compound & space group & system & theory & volume [Å³ per atom] \\
\hline
chalcopyrite CuTlTe2 & - & -1.5% biaxial strain in the (001) plane & DFT-HSE06 & 31.1 \\
BaCaMgTe3 & Cmcm, #63 & - & DFT-r2SCAN & 35.0 \\